Crystal	Case	Method	Remark	Initial-state Zn 1s binding-energy shift (relative to its element's mean in the defect-free film) [eV]	Initial-state Zn 1s binding-energy shift (relative to the same atom without the defect) [eV]
InGaZnO$_4$ (amorphous, quench rate = 270 K/ps)	Zn atom (bonded to 4 O; 2.58 Å from the defect) at interstitial H (charge -1; as a hydroxyl; nearest metals Ga at 2.5 Å, Zn at 2.6 Å, Zn at 2.7 Å, In at 2.7 Å and Zn at 2.8 Å)	r²SCAN	not checked against measurements; a learned potential made the glass; it may ionize in a larger cell; metals trap two of the electrons, and in HSE06 such forms are almost never as stable as charge +1; includes a lasting rearrangement of the glass; without the cell's charged background, about 0.2 eV higher per unit of positive charge; with the core hole its sign may differ	-0.14	-0.35